Computed values

Q: What does PBEsol ΔSCF on r2SCAN+rVV10 geometries give for a Cl atom (bonded to 3 Co of the surface) of reacted ClF3 (split into Cl (on Co) and 3 × F (on Co)) on adsorbate-free Co (0001) facet (surface coverage 1.19 nm⁻²) (remark: not checked against measurements; other products may be lower)?
A: The core-level Cl 2p3/2 binding-energy shift (relative to Cl bonded to 3 F in gaseous ClF3, after adding the adsorbate-free surface's work function) is -8.84 eV.

Task: estimate the HSE06 ΔSCF on r2SCAN+rVV10 geometries result for a Cl atom (in Cl2HOZr; bonded to Zr; one of 2 alike) of the adsorbed product of the step O-ZrCl3* + H2O → O-ZrCl2(OH)* + HCl (earlier: ZrCl4 binds at O-H and loses Cl as HCl) on (101) surface of α-cristobalite SiO2 with a single-silanol density of 4.9 nm⁻² (surface coverage 0.61 nm⁻²) (remark: not checked against measurements; the product may have lower forms).
Answer: core-level Cl 2p3/2 binding-energy shift (relative to Cl bonded to Zr in gaseous ZrCl4) -1.81 eV